Y₂SnAlC (space group P4/mmm) / PET-OMat-S (machine-learned potential) / C44 56.35 GPa / VRH Poisson's ratio 0.286 / polycrystalline longitudinal elastic wave velocity v_l 5.061 km s⁻¹ / speed of sound (shear waves, polycrystal) 2.771 km s⁻¹ / Debye temperature (elastic) 336.8 K
CsK₂LaI₆ (space group R3) / PBEsol / C44 3.11 GPa / highest Γ-point phonon frequency of the simulation cell 135.4 1/cm / VRH Poisson's ratio 0.367 / polycrystalline longitudinal elastic wave velocity v_l 1.733 km s⁻¹ / speed of sound (shear waves, polycrystal) 0.794 km s⁻¹ / Debye temperature (elastic) 71.88 K
NbAu2 (space group I4/mmm) / MACE-MPA-0 (machine-learned potential) / C44 69.10 GPa / VRH Poisson's ratio 0.376 / polycrystalline longitudinal elastic wave velocity v_l 3.811 km s⁻¹ / speed of sound (shear waves, polycrystal) 1.697 km s⁻¹ / Debye temperature (elastic) 218.5 K
BaCaAsBr (space group R-3m) / PET-OMat-S (machine-learned potential) / C44 13.99 GPa / VRH Poisson's ratio 0.258 / polycrystalline longitudinal elastic wave velocity v_l 2.644 km s⁻¹ / speed of sound (shear waves, polycrystal) 1.509 km s⁻¹ / Debye temperature (elastic) 150.4 K
Sc₂SbS (space group R3̄m) / PET-OMat-S (machine-learned potential) / C44 61.51 GPa / VRH Poisson's ratio 0.260 / polycrystalline longitudinal elastic wave velocity v_l 5.287 km s⁻¹ / speed of sound (shear waves, polycrystal) 3.013 km s⁻¹ / Debye temperature (elastic) 359.3 K
FrMnCl3 (space group P63/mmc) / PBEsol (remark: not the ground state) / C44 3.86 GPa / maximum atom-resolved spin moment 4.426 μ_B / VRH Poisson's ratio 0.300 / polycrystalline longitudinal elastic wave velocity v_l 2.402 km s⁻¹ / speed of sound (shear waves, polycrystal) 1.284 km s⁻¹ / Debye temperature (elastic) 139.8 K
VGeSi (space group I4mm) / PET-OMAD-S (machine-learned potential) / C44 154.9 GPa / VRH Poisson's ratio 0.208 / polycrystalline longitudinal elastic wave velocity v_l 7.035 km s⁻¹ / speed of sound (shear waves, polycrystal) 4.273 km s⁻¹ / Debye temperature (elastic) 592.5 K
GaAl₂PBi₂ (space group P3m1) / PET-OMAD-S (machine-learned potential) / C44 20.82 GPa / VRH Poisson's ratio 0.309 / polycrystalline longitudinal elastic wave velocity v_l 3.656 km s⁻¹ / speed of sound (shear waves, polycrystal) 1.921 km s⁻¹ / Debye temperature (elastic) 211.3 K
InAl₃Sb₃As (space group P3m1) / BEEF-vdW / C44 21.15 GPa / VRH Poisson's ratio 0.271 / empirically predicted hardness H_V 3.800 GPa / polycrystalline longitudinal elastic wave velocity v_l 4.287 km s⁻¹ / speed of sound (shear waves, polycrystal) 2.405 km s⁻¹ / Debye temperature (elastic) 255.5 K
SrMgPCl (space group P3m1) / PET-OMAD-S+D3(BJ) (machine-learned potential) / C44 13.74 GPa / VRH Poisson's ratio 0.308 / polycrystalline longitudinal elastic wave velocity v_l 5.115 km s⁻¹ / speed of sound (shear waves, polycrystal) 2.692 km s⁻¹ / Debye temperature (elastic) 305.8 K
TiAuIn (space group F4̄3m) / PBEsol / C44 56.90 GPa / VRH Poisson's ratio 0.328 / polycrystalline longitudinal elastic wave velocity v_l 4.299 km s⁻¹ / speed of sound (shear waves, polycrystal) 2.174 km s⁻¹ / Debye temperature (elastic) 266.1 K
FeAlH₆ (space group R3̄) / PET-OMat-S (machine-learned potential) / C44 53.67 GPa / VRH Poisson's ratio 0.088 / polycrystalline longitudinal elastic wave velocity v_l 5.978 km s⁻¹ / speed of sound (shear waves, polycrystal) 4.018 km s⁻¹ / Debye temperature (elastic) 680.6 K
Cu₃Ag₃Al₂ (space group P6̄2m) / EAM (force field) / C44 20.02 GPa / VRH Poisson's ratio 0.411 / polycrystalline longitudinal elastic wave velocity v_l 3.939 km s⁻¹ / speed of sound (shear waves, polycrystal) 1.530 km s⁻¹ / Debye temperature (elastic) 206.7 K
MoNi3Zn2 (space group P4/mmm) / PET-OMat-S (machine-learned potential) / C44 113.3 GPa / VRH Poisson's ratio 0.310 / polycrystalline longitudinal elastic wave velocity v_l 5.470 km s⁻¹ / speed of sound (shear waves, polycrystal) 2.868 km s⁻¹ / Debye temperature (elastic) 412.7 K
Rb2HfBr6 (space group I4/m) / PET-OMat-S (machine-learned potential) / C44 2.86 GPa / VRH Poisson's ratio 0.330 / polycrystalline longitudinal elastic wave velocity v_l 1.627 km s⁻¹ / speed of sound (shear waves, polycrystal) 0.820 km s⁻¹ / Debye temperature (elastic) 81.92 K
Ta₈Al (space group I4/mmm) / EAM (force field) / C44 74.37 GPa / VRH Poisson's ratio 0.338